{"compound": "fcc Ni", "system": "titanium at a substitutional site", "method": "DFT-PBEsol", "local moment on the solute [μB]": -0.2, "change in the total moment from the defect [μB]": -4.1}
{"compound": "face-centered cubic Co", "system": "nickel at a substitutional site", "method": "DFT-PBEsol", "local moment on the solute [μB]": 0.7, "change in the total moment from the defect [μB]": -1.0}